Simulation summary

| Crystal | System | Functional | Result |
|---|---|---|---|
| second intermediate in the aqueous cleavage of the Ge-O bond of Ge(OH)3-OSiH3 (a cluster model of SiGe's oxide) by H3PO4 | 2 further explicit waters, etchant at 1 mol/L, associative path; at this point: adduct | ωB97M-V/SMD//B3LYP-D4 | Ge–O(leaving group) Wiberg bond index 0.35; IAO charge on the central Ge atom 1.75 e; q_IAO(leaving O) -0.83 e |
| first transition state in the aqueous cleavage of the Ge-O bond of Ge(GeH3)2(OH)-OGeH3 (a cluster model of germanium's native oxide) by F⁻ | 3 further explicit waters, etchant at 1 mol/L, associative path; at this point: Ge-F forms | ωB97M-V/SMD//B3LYP-D4 | Ge–O(leaving group) Wiberg bond index 0.69; IAO charge on the central Ge atom 0.92 e; q_IAO(leaving O) -0.93 e; Wiberg bond index (WBI) for the incipient Ge–F bond 0.11 |